## oxygen interstitial (O_i) in a-In-Ga-Zn-O with In:Ga:Zn = 2:1:1, charge -2, as an oxide ion, with O bonded to Zn at 1.96 Å, Zn at 2.00 Å, Zn at 2.06 Å, In at 2.28 Å
DFT-r2SCAN results
remark: a learned potential made the glass; a lower form exists
maximum harmonic wavenumber ν̃_max of the defect atoms, host held fixed: 444 cm^-1
Bader charge q<sub>Bader</sub> of that O: -1.28 e